Simulation summary

Compound & Space group & Theory & Remark & net magnetic moment μ [μB per atom] \\
\hline
Hf15FeN8 & Imm2 & r2SCAN & - & 0.0 \\
CoHf2P & P2_1/m & r2SCAN & - & 0.0 \\
Li2ZnBr4 & Pnma & r²SCAN+rVV10 & - & 0.0 \\
HfSc4N4 & R-3m & LDA & - & 0.0 \\
pyrite-type MgTe2 & Pa-3 & r²SCAN+rVV10 & - & 0.0 \\
Mg2ZnSe2S & P21 & r²SCANh & - & 0.0 \\
MnNi2Te3 & P6_3/mmc & r2SCAN & - & 0.0 \\
low-temperature Al11Mn4 & - & r2SCAN & - & 0.1 \\
CuBa2Li & P6_3/mmc & r²SCAN+rVV10 & - & 0.0 \\
Ba2NiWO6 & Fm-3m & r2SCAN & - & 0.0 \\
CaCuO2 & P4/mmm & r²SCAN+rVV10 & - & 0.0 \\
Ti7Al16AgO40 & Fmm2 & r2SCAN & - & 0.0 \\
HoPdSn & P-62m & r2SCAN & 4f moments left out & 0.0 \\
Ga3RuTb & Pm-3m & r2SCAN & 4f moments left out & 0.0 \\
Ru3Nb & P6_3/mmc & r2SCAN & - & 0.0 \\
Al35SbAs36 & P-3m1 & r2SCAN & - & 0.0 \\
YNaRb2I6 & Fm-3m & r²SCAN+rVV10 & - & 0.0 \\
Zr2BaF10 & C2/c & r2SCAN & - & 0.0 \\
Co17Ge7O32 & P-43m & HSE06 & the magnetic order is undecided & 0.7 \\
Tm3N2 & P-3m1 & r²SCAN+rVV10 & 4f moments left out & 0.0 \\
InNb & I4/mmm & r²SCAN+rVV10 & - & 0.0 \\
RuSn15Mg16O48 & R3 & r²SCANh & the magnetic order is undecided & 0.0 \\
InHfRh2 & I4/mmm & r2SCAN & - & 0.0 \\
CuAu-type GaInP2 & - & HSEsol & - & 0.0 \\
SnZnAg2S4 & I-42m & HSE06+D3 & - & 0.0 \\
NiAs-type TiS & - & r2SCAN & - & 0.0 \\
Sn4Ca7BaSe16 & C2/m & HSEsol & - & 0.0 \\
Al3PtLu3Ge2 & P-62m & r2SCAN & - & 0.0 \\
Co3Mn4 & R-3 & r2SCAN & - & 1.9 \\
Ta24Y7LaN48 & Cm & r²SCANh & - & 0.0 \\
Ni4Sc3Si4 & Immm & r2SCAN & - & 0.0 \\
Bi3Al4As & I-42m & r²SCAN+rVV10 & - & 0.0 \\